First-principles data

[RPBE on r2SCAN geometries] pristine Mo(100) after an uptake of 5.1 F atoms nm⁻², recoil ejection of MoF from the surface, kick along the outward normal to the group MoF as a whole with ligands that it shared with its neighbours, which has 9 Mo-Mo and 1 F-Mo bonds to the surface and whose Mo lies 1.48 Å below the highest atom, 0.79 nm² cell at 0 K (remark: the same calculation in r2SCAN missed its lab check on differences between elements' cohesive energies): energy to remove a neutral MoF fragment to infinity without any relaxation = 6.46 eV
[HSE06 on r2SCAN geometries] Si(110) with singly terminated top-layer atoms (0.8 per nm² carrying F instead of H, any others keeping H), recoil ejection of F from the surface, F knocked outward at 0° to the surface normal, no atom higher, 1 F-Si bond to the substrate, 1.25 nm² supercell at 0 K (remark: the same calculation in r2SCAN missed its lab check on differences between elements' cohesive energies): energy cost of removing a neutral fluorine atom with all atomic positions fixed = 5.69 eV
[r2SCAN+rVV10 on r2SCAN geometries] rearranged form of bare monoclinic HfO2(001), then modified (O replaced by 2 F: 0.9 per nm²), recoil ejection of HfF from the surface, kick along the outward normal to the group HfF as a whole with ligands that it shared with its neighbours, which has 6 Hf-O and 1 F-Hf bonds to the surface and whose Hf lies 1.42 Å below the highest atom, 1.06 nm² cell at 0 K (remark: not checked against measurements): energy to remove a neutral HfF fragment to infinity without any relaxation = 23.51 eV
[PBEsol on r2SCAN geometries] α-cristobalite SiO2(101) with 4.9 F per nm², recoil ejection of SiF from the surface, kick 50° from the outward normal at a random open azimuth to the group SiF as a whole, which has 3 Si-O bonds to the surface and whose Si lies 1.45 Å below the highest atom, 1.63 nm² cell at 0 K (remark: not checked against measurements): energy to remove a neutral SiF fragment to infinity without any relaxation = 16.26 eV
[PBEsol on r2SCAN geometries] pristine Cu(100) after an uptake of 1.0 Cl atoms nm⁻², recoil ejection of CuCl from the surface, kick along the outward normal to the group CuCl as a whole with ligands that it shared with its neighbours, which has 8 Cu-Cu and 3 Cl-Cu bonds to the surface and whose Cu lies 1.67 Å below the highest atom, 1.01 nm² cell at 0 K (remark: the same calculation in r2SCAN missed its lab check on differences between elements' cohesive energies): energy to remove a neutral CuCl fragment to infinity without any relaxation = 5.32 eV
[r2SCAN+rVV10 on r2SCAN geometries] TiN(100), N→O substituted (5.6 nm⁻²), from the bare surface, recoil ejection of TiO from the surface, outward-normal kick to the whole TiO group incl. shared ligands, 3 Ti-N, 1 Ti-O and 4 O-Ti bonds to the surface, Ti 0.27 Å below the highest atom, 0.71 nm² cell, 0 K (remark: not checked against measurements): energy to remove a neutral TiO fragment to infinity without any relaxation = 12.13 eV
[r2SCAN+rVV10 on r2SCAN geometries] initially bare α-Al2O3(0001), then modified (O replaced by 2 F: 10.2 per nm²), recoil ejection of AlF from the surface, kick along the outward normal to the group AlF as a whole with ligands that it shared with its neighbours, which has 1 Al-O, 3 Al-F and 1 F-Al bonds to the surface and whose Al lies 2.74 Å below the highest atom, 1.37 nm² cell at 0 K (remark: not checked against measurements): energy to remove a neutral AlF fragment to infinity without any relaxation = 14.46 eV
[r²SCAN] Cl-terminated Ge(100)-(2×1) (one Cl per dimer atom), recoil ejection of GeCl from the surface, 25° off-normal (outward) kick at a random open azimuth on the entire GeCl unit, its Ge 2.03 Å under the highest atom and 3-fold Ge-Ge bonded to the surface, 1.28 nm² surface cell at 0 K (remark: this method missed its lab check on differences between elements' cohesive energies): energy to remove a neutral GeCl fragment to infinity without any relaxation = 4.82 eV